Calculated properties

Compound; Case; Theory; Remark; Si 2p XPS binding energy shift from the pristine host (initial-state approximation, one atom 1.4 Å away from the defect center) [eV]; Initial-state Si 2p core-level binding-energy shift relative to the perfect crystal, averaged over 2 atoms 2.1 Å from the defect center [eV]; Initial-state Si 2p core-level binding-energy shift relative to the perfect crystal, averaged over 4 atoms 3.2 Å from the defect center [eV]; Silicon 2p initial-state chemical shift in binding energy, referenced to the perfect lattice and averaged over the 2 atoms in the lower-valued of 2 distinct sets lying 3.5 Å from the centre of the defect [eV]; Mean Si 2p BE shift vs. defect-free bulk in the initial-state approximation (2 atoms 3.5 Å from the defect centre, higher-valued of 2 groups at this distance) [eV]; Si 2p XPS binding energy shift from the pristine host (initial-state approximation, one atom 4.2 Å away from the defect center) [eV]
Si (silicon); Sn-Si pair (Sn(Si)–Siᵢ), q = +2; r2SCAN meta-GGA; "such values missed their lab check; one k-point can split like atoms by about 0.3 eV; the frozen core may make Si's shifts 10 to 20% too large"; 1.95; 1.05; 0.94; 0.53; 1.09; 0.89